formula & case & theory & remark & film energy relative to the wurtzite-type film [meV per formula unit] \\
\hline
Al0.75Sc0.25N:O in the held-flat layered hexagonal structure, O on 6.25% of anion sites, compensating cation vacancies on 2.08% of cation sites & -3% biaxial strain relative to the wurtzite phase's (0001) plane, one Al35Sc12N45O3 SQS cell & r2SCAN+rVV10 & not checked against measurements & 508.4 \\
zinc and zirconium co-doped AlN, hexagonal BN-like polymorph with planarity enforced, 16.7% and 16.7% of cation sites respectively & +1% biaxial strain relative to the wurtzite phase's (0001) plane, one Al32Zn8Zr8N48 SQS cell & HSE06 on r2SCAN+rVV10 geometries & not checked against measurements & 252.3 \\
h-BN-like GaN with 33.3% Gd substitution on the cation sublattice, layers constrained to be planar & +1% biaxial strain relative to the wurtzite phase's (0001) plane, one Ga32Gd16N48 SQS cell & PBEsol & not checked against measurements & 294.6 \\
magnesium and silicon co-doped AlN, hexagonal BN-like polymorph with planarity enforced, 8.33% and 8.33% of cation sites respectively & +1% biaxial strain relative to the wurtzite phase's (0001) plane, one Al40Mg4Si4N48 SQS cell & LDA & not checked against measurements & 312.3 \\
Al0.75Sc0.25N with 6.25% cation-site Hf doping compensated by 2.08% cation-site vacancies in the layered-hexagonal (h-BN-type) phase, layers held planar & +1% biaxial strain relative to the wurtzite phase's (0001) plane, one Al32Sc12Hf3N48 SQS cell & HSE06 on r2SCAN+rVV10 geometries & not checked against measurements & 145.4 \\
layered hexagonal (held flat) GaN with Lu on 33.3% of the cation sites & clamped to the wurtzite phase's (0001) plane at +3% biaxial strain, one quasi-random Ga32Lu16N48 cell & r2SCAN+rVV10 & not checked against measurements & 210.8 \\
layered hexagonal (held flat) ZnO with Be on 25% of the cation sites & clamped to the wurtzite phase's (0001) plane at -3% biaxial strain, one quasi-random Zn36Be12O48 cell & LDA & not checked against measurements & 316.3 \\
AlN with 6.25% cation-site Hf doping compensated by 2.08% cation-site vacancies in the layered-hexagonal (h-BN-type) phase, layers held planar & 0% biaxial strain relative to the wurtzite phase's (0001) plane, one Al44Hf3N48 SQS cell & r2SCAN+rVV10 & not checked against measurements & 352.9 \\